At the r2SCAN+SOC level, Hg3CdSSe3 (R3m) (remark: doubtful: it includes the strain energy of another functional's geometry) shows an E_f of -0.25 eV/atom. According to PET-OMat-S (machine-learned potential), Al4Y5La (P4/mmm) has an E_f of -0.34 eV/atom. At the DFT (LDA) level, PdMg2 (I4/mcm) (remark: doubtful: it includes the strain energy of another functional's geometry) shows an E_f of -0.54 eV/atom. At the vdW-DF-cx level, ZnSi (Pnma) shows an E_f of 0.22 eV/atom. At the DFT-HSE06 level, LaGeAl (P-6m2) shows an E_f of -0.82 eV/atom. According to HSE06+D3(BJ), AlMgBF8 (Cm) has an E_f of -3.40 eV/atom. At the DFT (LDA) level, PbGe4C (P3m1) shows an E_f of 0.48 eV/atom. At the DFT-PBEsol level, NaRbSe (P4/nmm) shows an E_f of -0.83 eV/atom. According to optB88-vdW, CuAgHf2 (P4/mmm) (remark: doubtful: it includes the strain energy of another functional's geometry) has an E_f of -0.01 eV/atom. At the DFT-r2SCAN level, Ga5In2As7 (R3m) shows an E_f of -0.41 eV/atom. At the PET-OMAD-S (machine-learned potential) level, ordered Ta3ZnAl0.5In1.5 (I4mm) shows an E_f of 0.06 eV/atom. At the DFT (LDA) level, AlPS4 (I-4) (remark: doubtful: it includes the strain energy of another functional's geometry) shows an E_f of -0.67 eV/atom. At the OFR2 level, ordered YCo2Si0.5Ge0.5As (Amm2) (remark: doubtful: it includes the strain energy of another functional's geometry) shows an E_f of -0.76 eV/atom. According to DFT-PBEsol, HgMgNaSb (F-43m) has an E_f of -0.34 eV/atom. According to PET-OMAD-S+D3(BJ) (machine-learned potential), CsKS (P4/nmm) has an E_f of -1.24 eV/atom. According to DFT-HSE06, ordered AgInTe0.5Se1.5 (C2) has an E_f of -0.51 eV/atom. According to MACE-MPA-0 (machine-learned potential), MgCa2BaO (P4/mmm) has an E_f of -1.09 eV/atom. At the PET-MAD-S 1.6 (machine-learned potential) level, Pb3SSe2 (P-3m1) shows an E_f of -0.69 eV/atom. According to DFT-HSE06, AlVO4 (Fd-3m) has an E_f of -2.54 eV/atom. According to DFT (LDA), Ga2Se2S (Cm) has an E_f of -0.57 eV/atom. At the MACE-MPA-0 (machine-learned potential) level, AgNi7 (Fm-3m) shows an E_f of 0.16 eV/atom. At the DFT-HSE06 level, Al2GaBAs4 (P3m1) shows an E_f of -0.27 eV/atom. According to DFT-HSE06, B2 RhTi (Pm-3m) has an E_f of -0.86 eV/atom. Experimentally, RhTi (phase not stated) has a formation enthalpy of -143 kJ/mol (calorimetry at 1400 K, high-temperature mixing calorimetry). At the DFT (LDA) level, In3Ni2Co (P4/mmm) (remark: doubtful: it includes the strain energy of another functional's geometry) shows an E_f of -0.07 eV/atom.